First-principles data

amorphous gallium-zinc oxide (5:1 Ga:Zn), metal with a share of the trapped electrons at an O vacancy holding one H (charge -1; with two electrons trapped on metals) | HSE06 ΔSCF on r²SCAN geometries (remark: not checked against measurements; a learned potential made the glass; without the cell's charged background, about 0.2 eV higher per unit of positive charge; most sites are probably less stable than at charge +1) | Ga 2p XPS binding-energy shift from the element's average in the defect-free film (mean over 12 Ga-occupied sites) -0.66 eV | minimum Ga 2p core-level binding-energy shift over 12 Ga sites (relative to the Ga mean in the defect-free film) -0.97 eV | Ga 2p chemical shift with respect to the average Ga 2p binding energy in the defect-free film, highest of 12 sites where that atom is gallium -0.32 eV | average Ga 2p chemical shift for gallium bonded to 3 O (6 sites, relative to the mean gallium binding energy in the defect-free film) -0.69 eV | relative Ga 2p binding energy (Ga mean in the defect-free film set to zero), mean across the 4 sites with 3 O + 1 H coordination -0.54 eV
monoclinic hafnium oxide, H-Al pair (H_{i}–Al_{Hf}), net magnetization 1 μB (q = -1), 0 μB (q = -2), metastable geometry for q = -1 | DD-r²SCAN (remark: one charge is never the lowest (negative U); it has rearranged away from the named sites; one vibration describes it poorly; such barriers missed their lab check, and real ones can be far lower) | classical electron capture barrier at charge -1 from the configuration coordinate diagram 0.35 eV | electron capture barrier from Marcus theory (initial charge state -1) 0.28 eV
OH-terminated amorphous SiO2 (4.1 OH nm⁻²), band of the O-H stretch of hydrogen-bonded OH bonded to Si (the highest in wavenumber of 3 such; one mode per cell) at the reacting site before the step O-H* + O-SiMe2(NMe2)* → (O)2SiMe2* + HNMe2 (earlier: SiMe2(NMe2)2 binds at O-H and loses NMe2 as HNMe2), computational cell 1.5 nm² in area | r²SCAN+rVV10 (remark: such values missed their lab check in r2SCAN+rVV10; one small patch, and a learned potential made the glass) | harmonic vibrational frequency 3674 1/cm | vibrational wavenumber in the harmonic approximation with hydrogen exchanged for deuterium 2674 1/cm
clean Cu(100), ordered monolayer of the carboxylic acid C7H6O2 (R-COOH → RCOO* + ½ H2, R = phenyl), Γ = 3.94 molecules nm⁻², 2/cell | rev-vdW-DF2 (remark: this kind of calculation missed its lab check) | coating thickness t (highest atom of the surface before coating to highest atom of the monolayer, H ignored) 5.9 Å